First-principles data

Calculations on L10 PdPt [P4/mmm] with GGA-PBE yield a mean density of states in a window of roughly ±0.2 eV centred on EF of 1.819 states/eV per atom and an average Fermi velocity of 3.318 10⁵ m/s.
With GGA-PBEsol, we obtain for W [#229] (-2% (001) biaxial strain) a mean density of states in a window of roughly ±0.2 eV centred on EF of 0.463 states/eV per atom, an average Fermi velocity of 8.313 10⁵ m/s and an average in-plane stress (σxx + σyy)/2 (tensile > 0) of -12.02 GPa.
With GGA-PBEsol, we obtain for WMoCo2Al4 [#25] (+1% (001) biaxial strain) (remark: not the ground state) a mean density of states in a window of roughly ±0.2 eV centred on EF of 0.853 states/eV per atom, a degree of spin polarisation around EF of 5.38 % and a largest atomic spin magnetic moment of 0.845 Bohr magnetons.
With r²SCAN, we obtain for ε-TiH2 a mean density of states in a window of roughly ±0.2 eV centred on EF of 0.364 states/eV per atom, an average Fermi velocity of 2.605 10⁵ m/s, a Voigt–Reuss–Hill shear modulus of 18.42 GPa, a polycrystalline Young's modulus (Hill) of 53.09 GPa, an elastic constant C11 of 221.3 GPa and an elastic constant C12 of 117.0 GPa.
With r²SCAN, we obtain for RuIrO4 [#65] a mean density of states in a window of roughly ±0.2 eV centred on EF of 0.432 states/eV per atom.
Measurements on CrAs (phase not stated) find an ordered moment of 1.7 μB (for Cr, helimagnetic, ambient pressure, neutron diffraction). Calculations on NiAs-type CrAs with DFT-LDA yield a mean density of states in a window of roughly ±0.2 eV centred on EF of 0.618 states/eV per atom, a degree of spin polarisation around EF of 21.55 % and a largest atomic spin magnetic moment of 2.450 Bohr magnetons.
Calculations on CuAl2 [I4/mmm] (-1.2% biaxial strain in the (001) plane) with r²SCAN yield a mean density of states in a window of roughly ±0.2 eV centred on EF of 0.331 states/eV per atom, an average Fermi velocity of 11.73 10⁵ m/s, an E_strained − E_unstrained of 2.837 meV per atom and an average in-plane stress (σxx + σyy)/2 (tensile > 0) of -2.747 GPa.
Calculations on a sheet of TaMoSe3Te (-2% equibiaxial in-plane strain) with WC yield a mean density of states in a window of roughly ±0.2 eV centred on EF of 0.605 states/eV per atom.
Calculations on Rb2WTlF6 [#225] with r²SCAN yield a mean density of states in a window of roughly ±0.2 eV centred on EF of 1.625 states/eV per atom.
With GGA-PBE, we obtain for Ta3Ge5 [#47] a mean density of states in a window of roughly ±0.2 eV centred on EF of 0.479 states/eV per atom.
With GGA-PBE, we obtain for HfVN2 [P4/mmm] (remark: not the ground state) a mean density of states in a window of roughly ±0.2 eV centred on EF of 0.699 states/eV per atom, an average Fermi velocity of 3.637 10⁵ m/s, a degree of spin polarisation around EF of 49.65 % and a largest atomic spin magnetic moment of 1.350 Bohr magnetons.
Calculations on ReSSe [#187] (constrained to the WSSe lattice) with r2SCAN+rVV10 yield a mean density of states in a window of roughly ±0.2 eV centred on EF of 0.680 states/eV per atom, a degree of spin polarisation around EF of 31.16 % and a largest atomic spin magnetic moment of 0.740 Bohr magnetons.